{"compound": "L12 In3Sc", "system": "neutral Va_In, simulation box of 32 atoms", "method": "PBEsol", "density of states within about 0.4 eV of the Fermi energy [states/eV per atom]": 0.442}
{"compound": "W4MoN5", "space_group": "Amm2", "system": "S substituting for N (site 3 of 5), 10% S", "method": "LDA", "density of states within about 0.4 eV of the Fermi energy [states/eV per atom]": 0.480}
{"compound": "trigonal MoN2Ta", "space_group": "P-3m1", "system": "C_N, 5.56% C-doped", "method": "LDA", "density of states within about 0.4 eV of the Fermi energy [states/eV per atom]": 0.366}
{"compound": "beta-diniobium nitride", "system": "neutral Va_Nb, simulation box of 27 atoms", "method": "LDA", "density of states within about 0.4 eV of the Fermi energy [states/eV per atom]": 0.427}
{"compound": "trigonal ordered W0.5Mo0.5N", "space_group": "P3m1", "system": "O_N (site 4 of 4), 1 out of 16", "method": "vdW-DF-C09", "density of states within about 0.4 eV of the Fermi energy [states/eV per atom]": 0.406}
{"compound": "NbW3S4Se4", "space_group": "P3m1", "system": "P substituting for Se (site 2 of 4), 25% P", "method": "PBE", "remark": "doubtful: the average over energy may be far from the value at the Fermi level itself, and can even change the other way", "density of states within about 0.4 eV of the Fermi energy [states/eV per atom]": 0.222}
{"compound": "Mg2Pb", "space_group": "Fm-3m", "method": "PBE+D3", "density of states within about 0.4 eV of the Fermi energy [states/eV per atom]": 0.146}
{"compound": "ScS", "space_group": "Immm", "system": "Zr substituting for Sc, under -0.75% of biaxial strain in the (110) plane, 25% Zr", "method": "LDA", "density of states within about 0.4 eV of the Fermi energy [states/eV per atom]": 0.541}
{"compound": "Na2Pb7", "space_group": "P-3m1", "method": "PBE", "density of states within about 0.4 eV of the Fermi energy [states/eV per atom]": 0.529, "highest zone-center phonon frequency of the computed cell [cm^-1]": 99.44}
{"compound": "IrCu3Al8", "space_group": "C222", "system": "Zn substituting for Al (next to 11 Al, 2 Cu and 2 Ir), 12.5% Zn", "method": "PBE", "density of states within about 0.4 eV of the Fermi energy [states/eV per atom]": 0.384}
{"compound": "Fe2Ni3Zn", "space_group": "Pmmm", "system": "neutral Fe-on-Ni antisite (next to 4 Fe, 4 Ni and 4 Zn), 36-atom cell", "method": "r2SCAN+rVV10", "density of states within about 0.4 eV of the Fermi energy [states/eV per atom]": 0.623, "spin polarisation near the Fermi level [%]": -53.66, "net spin magnetisation per cell [μ_B]": 45.35, "largest atomic spin magnetic moment [μ_B]": 2.909}
{"compound": "rhombohedral C2SiW", "space_group": "R3m", "system": "Al_Si, 1 out of 7", "method": "PBE", "density of states within about 0.4 eV of the Fermi energy [states/eV per atom]": 0.374}